SrCF(0 1 0) (C2/m), 6.1-Å-thick slab by GGA-PBEsol => electron affinity 1.03 eV
ZrGe2O6(10-11) (P-31m), 12.4-Å-thick slab by r2SCAN+rVV10 => electron affinity 3.65 eV
Ga5NPAs3(0 1 0) (Cm), 5.7-Å-thick slab by WC => electron affinity 4.59 eV
K3BAs2(1 1 0) (C2/c), 6.3-Å-thick slab by HISS => electron affinity 1.51 eV
InNa4Br5, (100) slab, approx. thickness: 14 Å, orientation: {310} (parent cubic basis), substitution: Ag for outermost Na by HISS => electron affinity 2.83 eV
Hf2Se3Te (Pm), sheet, 2 layers by r2SCAN+D3(BJ) (remark: doubtful) => electron affinity 4.92 eV
SiSbTe3 (R-3), sheet, 1 layer by HSE12s => electron affinity 3.81 eV
HfTiNi2Si2 (R3m), (11-20) surface, 7.9 Å film by GAM => electron affinity 3.91 eV
SnTi2Ca2O8(1 1 0) (C2/m), 5.3-Å-thick slab by vdW-DF2 => electron affinity 4.25 eV
Ta2Mg2O7(0 1 0) (P-1), 10.3-Å-thick slab by TASK => electron affinity 1.50 eV
ZrS2IBr (P-1), 2D form, 2 ML by LDA => electron affinity 4.70 eV
AlInO3, (100) slab, slab thickness of about 10 Å, indexed in the ordered cell, O atoms nearest the surface replaced with S by GGA-PBEsol => electron affinity 4.92 eV
InSbS2Se (P21/m), sheet, 2 layers by r2SCAN+D3(BJ)-ATM => electron affinity 4.31 eV
Pb3O4(1 0 0) (Pbam), 13.6-Å-thick slab by GGA-PBEsol => electron affinity 4.84 eV
InBi2O4F(0 1 0) (C2/m), 5.1-Å-thick slab by vdW-DF-cx => electron affinity 4.03 eV
Zn2HgTe3(0 1 0) (Cc), 13.2-Å-thick slab by HSEsol => electron affinity 3.80 eV
ScSe2, (001) slab, film thickness ~10 Å by HSE => electron affinity 3.94 eV
CaC2-type BaO2(1 0 0), 3.8-Å-thick slab by LDA => electron affinity 0.96 eV
Ge2PtS2Te2 (C2/m), 2D form, 3 ML by LDA => electron affinity 5.25 eV
NiAsO4 (I41md), (110) surface, 13.2 Å film by GAM => electron affinity 7.17 eV
PbBrI(1 0 0) (Pnma), 8.7-Å-thick slab by PBEsol+D3(BJ) => electron affinity 3.09 eV
VBiO4(1 0 0) (C2), 6.3-Å-thick slab by r²SCAN => electron affinity 4.66 eV
ordered SnS0.5Se1.5 (Pmn2_1), 2D form, 2 ML by LDA (remark: doubtful) => electron affinity 5.30 eV
ScNaS2(11-20) (R-3m), 3.7-Å-thick slab by HSE => electron affinity 2.58 eV